Calculated properties

## In6P4SbAs in Cm, No. 8
GFN1-xTB (tight binding) results
remark: without LO-TO splitting
highest phonon wavenumber at q = 0 (without LO–TO splitting): 339 cm^-1